DFT results

When Cu_Ga in GaN (gallium nitride) (charge 0, spin 1, about Cs symmetry, nucleus: N with 3 Ga at 1.95 to 1.96 Å and 1 Cu at 1.99 Å, 1.99 Å from the atom with the most spin, mean of 2 alike) is calculated with r2SCAN on HSE06 geometries (remark: in a test radical the isotropic part was over 25% off the all-electron value), the isotropic ¹⁴N hyperfine coupling a is 18.7 MHz and the axial ¹⁴N hyperfine coupling b (A∥ = a + 2b) is 6.88 MHz.
When B_Al in AlN (aluminum nitride) (charge +1, spin 1/2, about Cs symmetry, nucleus: N with 1 B at 1.53 Å and 3 Al at 1.96 to 1.98 Å, 3.21 Å from the atom with the most spin, mean of 2 alike) is calculated with PBEsol on HSE06 geometries, the isotropic ¹⁴N hyperfine coupling a is 0.67 MHz, the axial ¹⁴N hyperfine coupling b (A∥ = a + 2b) is 1.12 MHz, the quadrupole coupling eQVzz/h of ¹⁴N is -1.20 MHz and the net spin on the atom (in its Voronoi cell) is 0.019 electrons.